Calculated properties

yttrium-doped HfO2, antipolar orthorhombic phase (Pbca), 6.25% of cation sites doped, 1.56% of oxygen sites vacant as compensation (on a (001) polar-phase template at -1% epitaxial strain, in its own energetically favored orientation, one Hf30Y2O63 quasirandom configuration) was studied in HSE06 on r²SCAN+rVV10 geometries (remark: not checked against measurements), where its energy relative to the polar Pca21 film equals -14.3 meV per formula unit.